monoclinic Pt3Ir6ZrHf2 (space group C2/m) (biaxial ε∥ = -1.5%, (001) plane) was studied in PET-OMat-S (machine-learned potential), where its volume equals 15.5 Å³ per atom.